First-principles data

Compound, Symmetry, Functional, Remark, Mixing enthalpy with respect to P4/mmm Cu2RhAl3 and P4/mmm Cu2RhTi3 [meV/atom]
AlTi5Rh2Cu4, I4mm, r2SCAN meta-GGA, doubtful: the cell and its end members may not have kept one structure, -45.67